First-principles data

formula & space group & system & theory & remark & result \\
\hline
InGaZnO4 (amorphous, quench rate = 3 K/ps) & - & O atom (bonded to 2 In and 2 Ga at 1.94 to 2.31 Å), quenched, defect-free, sample ID 1 & LAK on r2SCAN geometries & such values missed their lab check; a learned potential made the glass & electric quadrupole coupling constant C_Q of the O-17 nucleus 3.95 MHz \\
Mo(CH3NCH2)(N(CH3)2)3 adsorbed on Mo(321) & - & - & optB88-vdW//rev-vdW-DF2 & the same calculation in rev-vdW-DF2 missed its lab check; some starts fell apart, so it may be short-lived & formation energy ΔE_f with respect to solid molybdenum and gaseous CH4, NH3 and H2 4.51 eV \\
pseudomorphic tungsten on TiN(111) with a complete oxygen monolayer in the next nitrogen sites & - & 2-ML overlayer & r2SCAN+rVV10 & an idealized termination & work function 4.45 eV; shortest bond from the contact layer to a substrate O atom 2.16 Å; average Bader charge of the first-layer atoms 0.34 e; magnitude of the Hirshfeld spin moment per top-layer atom 0.00 μ_B; surface-layer d-band centre with respect to the Fermi level 0.26 eV \\
dimerized Ge(100)-(2×1) surface saturated with one H atom per dimer atom & - & reaction Ge-H* + SiH2Cl2 → Ge-Cl* + SiH3Cl, 1.28 nm² surface unit cell, gas-phase pressure of 10 Pa & transition-state theory on r2SCAN+rVV10 & this method missed its lab check on sticking probabilities & log₁₀ of the net reaction rate per surface site (s⁻¹) at 150 °C, side reactions ignored -12.7; log₁₀ of the net reaction rate per surface site (s⁻¹) at 250 °C, side reactions ignored -10.2; log₁₀ of the net reaction rate per surface site (s⁻¹) at 350 °C, side reactions ignored -8.4; log₁₀ of the net reaction rate per surface site (s⁻¹) at 450 °C, side reactions ignored -7.1 \\
bare β-Si3N4 (0001) surface & - & Cl atom (in BCl2; bonded to B) of reacted BCl3 (split into BCl2 (on N and Si) and Cl (on Si)), adsorbed at an areal density of 0.67/nm² & r2SCAN on r2SCAN+rVV10 geometries & the surface is metastable, as it has a lower form; other products may be lower & ground-state partial charge on Cl from Bader analysis -0.68 e; net Bader charge of the core-ionized chlorine atom, core-hole charge included 0.04 e; core-hole-induced increase in the adsorbate's Bader electron count (overestimates CT) 0.23 \\
ZrSiO4 & I41/amd & F on O's site next to interstitial H, in its lowest form at each charge & r2SCAN & the pair may not be bound; not checked against measurements & lowest diagonal component of the elastic dipole tensor in its principal axes, for charge state +2 and a Fermi level at the valence band edge (positive if it swells the crystal) -1.3 eV; P_2 (principal elastic dipole components ordered P_1 ≤ P_2 ≤ P_3, positive = expansive), q = +2, E_F = E_VBM 6.1 eV; largest eigenvalue of the defect force-dipole tensor at charge +2, with the Fermi level at the valence band edge (positive when the defect expands the lattice) 13.4 eV \\
α-MoO3(010) (initially bare) at a coverage of 7.0 HF/nm² & - & removal of one surface atom as H2O(g), 1.29 nm² surface cell & r2SCAN+rVV10 & not checked against measurements; a rebuilt layer, which a real surface needn't reach; an upper bound; the slab may be too thin & lowest removal energy found among the sites, with any ligands supplied by the surface 0.82 eV \\
Si–Si bond scission in Si(SiH3)F2-SiH3 (Si cluster model) by aqueous F⁻ in the presence of NH4⁺ & - & 3 additional explicit water molecules, 1 M preassociated etchant, associative pathway & DLPNO-CCSD(T)/CBS//B3LYP-D4 plus ωB97M-V/SMD solvation & this method missed its lab check; in ωB97M-V/SMD it lies below a neighboring minimum, so is no barrier from that side & free energy of the third transition state (2 hydrogen transfers) relative to the isolated reactants at 25 °C 52.8 kJ/mol \\
H-covered diamond(001)-2×1 & - & reaction H(g) + H* → H2(g) (abstraction by a radical) at a surface C atom, 1.01 nm² surface cell & transition-state theory on r2SCAN+rVV10 & this method missed its lab check on barriers & decadic logarithm of the rate per available site in 1/s, from the gas phase over the barrier, at 1 Torr and 700 °C 5.4; decadic logarithm of the rate per available site in 1/s, from the gas phase over the barrier, at 1 Torr and 900 °C 5.4 \\
amorphous mixed oxide of indium, gallium and zinc in the atomic proportions 5:1:3 & - & O atom (bonded to 3 In; 2.92 Å from the defect) at an O vacancy holding one H (charge -1; as H on metal; the missing O was bonded to 3 In and 1 Zn; nearest metals In at 1.7 Å, Zn at 2.1 Å, In at 2.5 Å, In at 2.6 Å and In at 3.4 Å) & LAK on r2SCAN geometries & such values missed their lab check; a learned potential made the glass; it may ionize in a larger cell; metals trap two of the electrons, and in HSE06 such forms are almost never as stable as charge +1 & electric quadrupole coupling constant C_Q of the O-17 nucleus 4.25 MHz \\
gaseous [GaF3]2 & - & name: gallium trifluoride dimer & ωB97X-D3(BJ) & - & internuclear separation R(Ga–Ga) 2.906 Å; Ga-F distance (min.) 1.727 Å \\
the gas-phase dissociation MoOF4 → MoOF3 + F & - & - & CCSD(T)//ωB97X-D3(BJ) & not checked against measurements; some of this molecule's thresholds have a large triples correction & bond dissociation energy at 0 K 4.41 eV \\
bare RuAl(110) & - & Cl atom (in AlCl2; bonded to Al, and to Ru of the surface) of reacted AlCl3 (split into AlCl2 (on Ru) and Cl (on Al and Ru)), coverage 1.00 per nm² & PBEsol ΔSCF on r2SCAN+rVV10 geometries & not checked against measurements; other products may be lower & Cl 2p3/2 CLS vs. Al-bonded Cl in gas-phase AlCl3 (WF of the adsorbate-free surface added) -2.89 eV \\
the aqueous cleavage of the Si-C bond of Si(CH2SiH3)2(OH)-CH2SiH3 (a cluster model of SiC or SiCO) by water & - & 3 further explicit waters, in pure water, direct path with no adduct & PBE0-D3(BJ)/SMD//B3LYP-D4 & this method missed its lab check & G(reactant complex) − G(separated reactants) at 25 °C 8.1 kJ/mol; Gibbs energy of the transition state relative to the separated reactants (Si-O forms, Si-C breaks and H transfer, 25 °C) 178.7 kJ/mol; relative Gibbs energy of the post-reaction complex (25 °C, separated reactants as zero) -67.5 kJ/mol \\
1T-HfS2 & P-3m1 & Cl on S's site & HSE06 & - & closest chlorine–hafnium distance, charge state 0 2.68 Å; Cl off-site displacement, q = 0 0.01 Å \\
hydroxylated bixbyite In2O3(111), with 3.4 bridging OH per nm² & - & band of the O-H stretch of OH bonded to two In (one mode per cell) at the reacting site before the step O-H* + HfCl4 → O-HfCl3* + HCl, 1.8 nm² cell & r2SCAN+rVV10 & - & average bond length for the stretching mode 0.962 Å; Cartesian IFC between the bonded atoms in the bond direction 50.1 eV/Å² \\
CuAu-type In0.5Ga0.5As & - & diffusion of interstitial Li, an ordered alloy, path: the lowest for long-range travel within one plane, charge +1 & r2SCAN & a rival form or path lies close; not checked against measurements & activation energy for migration under hydrostatic strain, volume change -1.5% 0.535 eV; activation energy for migration under hydrostatic strain, volume change +1.5% 0.509 eV; diffusion barrier at -2% equibiaxial strain in the (001) plane 0.541 eV; diffusion barrier at +2% equibiaxial strain in the (001) plane 0.498 eV; activation energy for migration in the most favorable orientation, uniaxially stressed to -1% strain along [100] in tetragonal-cell indexing 0.525 eV; activation energy for migration in the most favorable orientation, uniaxially stressed to +1% strain along [100] in tetragonal-cell indexing 0.515 eV \\
gas-phase DEA channel Ir(CO)(NH3) + e⁻ → Ir(CO)⁻ + NH3 & - & - & CCSD(T)//ωB97X-D3(BJ) & not checked against measurements; includes a large, rough spin-orbit shift & thermodynamic threshold energy at 0 K 0.34 eV \\
Se-site Si in free-standing InSe single layer & - & - & HSE06 & such values missed their lab check & (0/+1) charge transition level above the VBM 0.30 eV; (0/+1) charge transition level below the CBM 1.97 eV; vacuum-aligned ε(+1/0) -6.13 eV; (−1/0) charge transition level above the VBM 1.82 eV; (−1/0) charge transition level below the CBM 0.45 eV; vacuum-aligned ε(0/-1) -4.61 eV \\
Ruddlesden-Popper Sr2TiO4 with 2 Al for Ti and 1 O vacancy in 4 formula units & - & lowest arrangement found, stress-free, space group Cmmm, the ideal Ruddlesden-Popper cell's axes a ≤ b, single domain at 0 K and fixed strain & LDA & the same calculation in r2SCAN+rVV10 missed its lab check & ⟨ε_s⟩ 30.4; ε_s along a 39.0; ε_b(0) 38.9; static permittivity ε_c 13.3 \\
gaseous SiF(NH2) & - & name: amidofluorosilicon & CCSD(T)//ωB97X-D3(BJ) & not checked against measurements; the ion is at best metastable & adiabatic electron affinity (EA_a) -0.33 eV; vertical detachment energy of the anion 0.46 eV \\
(001) SrTiO3/CaHfO3 perovskite SL & - & monoclinic Pc, 1:1 cation planes per period, zero-stress geometry & r2SCAN+rVV10 & not checked against measurements & Ca effective coordination number 7.5; maximum calcium offset with respect to its site in the ideal structure 0.30 Å; average Ti bond length 1.945 Å; shortest Ti–X bond (X = any bonded atom) 1.867 Å; Ti effective coordination number 5.4; maximum titanium offset with respect to its site in the ideal structure 0.17 Å \\
gaseous Ga(vinyl)⁻ & - & doublet, anion of: vinylgallium & ωB97X-D3(BJ) & more diffuse functions might bind the anion more; the ion is at best metastable & central atom–ligand distance d(Ga–C) 2.040 Å \\
SiO2 on the polar faces of Al0.25Ga0.75N & - & O atom (bonded to 2 Si at 1.61 to 1.67 Å with an angle of 148°; 1.2 Å into the amorphous SiO2 from the interface at the N face (000-1) of Al0.25Ga0.75N) in a stack & HSE06 ΔSCF & atoms' shifts narrowly missed their lab check; one small model of the interface & O 1s chemical shift from the average binding energy in the bulk-like region of the amorphous SiO2 -0.12 eV \\